Ra4IrI4 in C2/m by r2SCAN+rVV10 → density of states at the Fermi level with spin-orbit coupling 0.30 per eV per atom
NdCrS₃ in Pnma by r2SCAN → B/G 1.70, longitudinal sound velocity 5.76 km s⁻¹, S-wave velocity VS 3.30 km s⁻¹, average sound velocity 3.67 km s⁻¹, θD 408 K, κ_min 0.96 W m⁻¹ K⁻¹
NaAuC₂ in P4/mmm by r2SCAN → mean atoms-in-molecules (AIM) basin volume for Na 9.7 Å^3, mean atoms-in-molecules (AIM) basin volume for Au 32.2 Å^3, mean atoms-in-molecules (AIM) basin volume for C 15.2 Å^3
ScTi₃As₂ in I4mm by r2SCAN → V/N 16.9 Å^3/atom
Rb₂InHCl₆ in Cm by r2SCAN+rVV10 shifted to the HSE06 gap → index of refraction at 25° to the a-axis for a wavelength of 589 nm 1.70, RI at 589 nm (along b) 1.71, refractive index (589 nm, 14° from c) 1.73
La₃Au₄Al₇ in C2/m by r2SCAN → ρλ along the worst axis 38.5 ×10⁻¹⁶ Ω m²
ZnPt(NH₃)₄(C₂O₄)₂·4H₂O in Immm by r2SCAN+rVV10 → band-gap shift per unit pressure -150 meV/GPa, computed derivative of the band gap with respect to ln V 4.85 eV, computed direct band gap deformation potential ∂Eg,dir/∂ln V 4.84 eV, modulus of hydrostatic compression 32.3 GPa
K4Na2BiP in P-6m2 by r2SCAN+rVV10 shifted to the HSE06 gap → ordinary index no at 589 nm (E ⊥ c) 3.53, index of refraction for c-polarized light (589 nm) 3.20
BaCa₂MgSe₄ in Cmcm by r2SCAN+rVV10 → elastic stiffness constant C11 92.9 GPa, elastic stiffness constant C12 34.7 GPa, elastic stiffness constant C13 25.6 GPa, elastic stiffness constant C22 80.9 GPa, elastic stiffness constant C23 26.1 GPa, elastic stiffness constant C33 73.3 GPa
Y₅Ru in C2/m by r2SCAN → g(EF) 0.75 per eV per atom
Mn₂Rh₃Ge in P-3m1 by r2SCAN → bulk modulus K 195 GPa
In4Sn5 in C2/m by r2SCAN → real part ε1 of the complex permittivity for 633 nm light -38, imaginary dielectric function ε2(633 nm) 36
Mg₂AsI in R-3m by r2SCAN+rVV10 → mh* (ab plane) 0.46 mₑ, hole effective mass along c 16 mₑ
Mg2TaNi3Sb3 in Cc by r2SCAN shifted to the HSE06 gap → static refractive index n(0) 4.41, electronic part of the relative permittivity (εel) 19.4, index of refraction n for 589 nm light 4.23, zero-frequency electronic birefringence Δn(0) 0.033, Δn at 589 nm 0.431, direct absorption onset at α = 1 μm⁻¹ 1.15 eV
Cu2MgAlS4 in I-42m by r2SCAN → unscreened plasma energy of the conduction electrons 1.81 eV, smallest eigenvalue of the unscreened plasma frequency tensor 1.07 eV, first (lowest) plasmon energy 1.34 eV, spectral width of the transmission window above the plasmon 0.43 eV, solar absorptance of an opaque sample 77 %, luminous transmittance T_lum for a 10 nm thin film 93 %
TaMo₃Fe₈ in P3m1 by r2SCAN → volume dependence of the magnetic moment, ∂ln m/∂ln V 0.92, modulus of hydrostatic compression 203 GPa
MgCd₃O₄ in Pmmm by r2SCAN → shear modulus μ 62.9 GPa, elastic modulus 166 GPa, Poisson ratio (ν) 0.32, ρ_calc 7.22 g/cm3, modulus of hydrostatic compression 151 GPa, elastic anisotropy index Aᵁ 0.03
KDyMgCl₆ in P-31c by r2SCAN+rVV10 → NN Mg–Cl separation 2.51 Å, NN Dy–Cl separation 2.63 Å, NN K–Cl separation 3.08 Å
Ni3AgN in Pm-3m by r2SCAN → modulus of hydrostatic compression 208 GPa
Y2C in Fd-3m by r2SCAN → elastic stiffness constant C11 95.1 GPa, elastic stiffness constant C12 51.6 GPa, elastic stiffness constant C44 53.8 GPa
K2Fe(CO3)(PO4) in P21/m by r2SCAN+U → per-atom electron population of the occupied K(3p) states 6.0, occupied K 3p band centre relative to the VBM -11.65 eV, per-atom electron population of the occupied Fe(3d) states 5.6, occupied Fe 3d band centre relative to the VBM -6.01 eV, per-atom electron population of the occupied C(2p) states 1.4, occupied C 2p band centre relative to the VBM -5.66 eV
Tm₂O₂S in P-3m1 by r2SCAN (remark: 4f levels left out) → computed band gap 3.48 eV
FeVSe₂ in P-4m2 by r2SCAN+rVV10 → plasma frequency 1.60 eV, vF,rms 2.01 ×10⁵ m/s, ρ0λ product 51.7 ×10⁻¹⁶ Ω m², minimum plasma frequency 0.30 eV, ħω_p (max) 1.94 eV, resistivity–mean free path product along the best axis 35.6 ×10⁻¹⁶ Ω m²
C₁₆H₁₂N₂S in P-1 by r2SCAN+rVV10 shifted to the HSE06 gap → static refractive index n(0) 1.84, electronic part of the relative permittivity (εel) 3.37, index of refraction n for 589 nm light 1.89, zero-frequency electronic birefringence Δn(0) 0.328, Δn at 589 nm 0.385, Abbe number (νd) 20